A neutral Zr vacancy in Zr4NiCu (P4/mcc) (24-atom cell, from the pure elements) was studied in DFT (LDA) (remark: doubtful: it includes the strain energy of another functional's geometry), where its formation energy equals 3.1 eV.
V<sub>Ga</sub><sup>0</sup> (13-fold site) in IrGa<sub>2</sub> (P-62m, #189) (27-atom supercell, Ga-rich conditions) was studied in SevenNet-0 (machine-learned potential), where its formation energy equals 1.0 eV.
V<sub>Th</sub><sup>0</sup> in ThTa<sub>2</sub>O<sub>7</sub> (P-1, #2) (supercell size: 40 atoms, reference: pure elements) was studied in r2SCAN+D3(BJ)-ATM (remark: doubtful: it includes the strain energy of another functional's geometry), where its formation energy equals 18.3 eV.
Within DFT (r2SCAN), a neutral In-on-Al antisite in In3AlAs4 (P3m1) (32-atom cell, from the pure elements) is found to have a formation energy of 0.3 eV.
P<sub>Ga</sub><sup>0</sup> (site 1 of 2) in InGa<sub>2</sub>P<sub>3</sub> (R3, #146) (supercell size: 24 atoms, reference: pure elements) was studied in PBEsol+D3 (remark: doubtful: it includes the strain energy of another functional's geometry), where its formation energy equals 2.3 eV.
Within PET-OMAD-S (machine-learned potential), V<sub>Te</sub><sup>0</sup> (site 1 of 2) in Rh<sub>2</sub>Te (P31m, #157) (27-atom supercell, Rh-rich conditions) is found to have a formation energy of 2.2 eV.
Within hybrid DFT (HSE06), V<sub>Ni</sub><sup>0</sup> in Pd<sub>4</sub>NiAlP (P4/mmm, #123) (supercell size: 28 atoms, reference: pure elements) (remark: doubtful: it includes the strain energy of another functional's geometry) is found to have a formation energy of 0.9 eV.
V<sub>Sn</sub><sup>0</sup> (site 1 of 2) in PbSn<sub>4</sub>Te<sub>5</sub> (C2/m, #12) (supercell size: 30 atoms, reference: pure elements) was studied in DFT (LDA) (remark: doubtful: it includes the strain energy of another functional's geometry), where its formation energy equals 1.3 eV.
Within DFT (PBEsol), V<sub>In</sub><sup>0</sup> (10-fold site) in Au<sub>3</sub>In<sub>4</sub> (C2/m, #12) (28-atom supercell, Au-rich conditions) is found to have a formation energy of 0.7 eV.
O<sub>i</sub><sup>0</sup> in α-BiSeO<sub>3</sub>Cl (supercell size: 24 atoms, reference: pure elements) was studied in DFT (r2SCAN), where its formation energy equals 0.7 eV.
V<sub>Ga</sub><sup>0</sup> (next to 4 Al and 8 Ga) in Ga<sub>6</sub>AlSn (P4/mmm, #123) (supercell size: 32 atoms, reference: pure elements) was studied in DFT (PBEsol) (remark: doubtful), where its formation energy equals 0.3 eV.
Within hybrid DFT (HSE06), a neutral Ta vacancy (site 2 of 5) in Ta14WMo (P4/mmm) (32-atom cell, from the pure elements) (remark: doubtful: it includes the strain energy of another functional's geometry) is found to have a formation energy of 3.3 eV.